Computed values

## free-standing α-Ga₂O₃(101̄0) thin film (corundum, R3̄c, 10 cation layers), Miller indices referred to a 5.0 × 5.0 × 13.4 Å cell, 7 H₂O adsorbed per 67 Å² surface cell on each side
r2SCAN+rVV10 results
remark: not checked against measurements; some molecules are loosely bound and turn easily; sensitive to the arrangement of H
mean bond length of OH bound to 3 cations (at the face with the higher vacuum level): 2.08 Å
mean Bader charge of OH bound to 3 cations (at the face with the higher vacuum level): -0.67 e
mean Bader charge of H2O bound to no cations (at the face with the higher vacuum level): 0.00 e
mean bond length of H2O bound to 1 cation (at the face with the higher vacuum level): 1.96 Å
mean Bader charge of H2O bound to 1 cation (at the face with the higher vacuum level): 0.03 e